Calculated properties

BaInZn2Ge in Imm2
functional: SevenNet-l3i5 (machine-learned potential)
formation energy: -0.35 eV per atom

TaNb2Mo in Immm
functional: r2SCAN
electron-phonon coupling constant λ: 0.689
electrons' mean free path at 300 K: 5.831 nm

MgTiAuZn in F-43m, on the lattice of MgZrAuZn
functional: PBEsol+DMFT
largest lasting moment of a d shell in the paramagnet: 0.398 μB
largest instantaneous moment of a d shell: 1.819 μB
mass enhancement of the quasiparticles: 1.290

rock-salt TlBr in Fm-3m
functional: PBEsol
Poisson's ratio (Hill average): 0.343
longitudinal speed of sound in a polycrystal: 2.150 km/s
transverse speed of sound in a polycrystal: 1.051 km/s
elastic Debye temperature: 107.0 K
experiment: TlBr (CsCl type, Pm-3m): longitudinal speed of sound = 2.133 km/s (single crystal, 293 K, Hill average of single-crystal constants, ultrasonic pulse), transverse speed of sound = 1.096 km/s (single crystal, 298 K, Hill average of single-crystal constants, ultrasonic pulse); TlBr (Pm-3m): Poisson's ratio = 0.32, Debye temperature = 114 K (from elastic constants)